- Ba2AlO3Br (No. 129): r2SCAN (remark: without LO-TO splitting) highest phonon wavenumber at q = 0 (without LO–TO splitting) 714 cm⁻¹